DFT results

## monoclinic HfO2 [P21/c], F on O's site next to interstitial H, charge 0, at a 3-fold site of O, C1 symmetry
r²SCAN results
average H–Hf bond length over 2 bonds to the defect H: 2.021 Å
fluorine–hydrogen bond distance in the defect center: 2.122 Å
total spin magnetic moment: 0 μB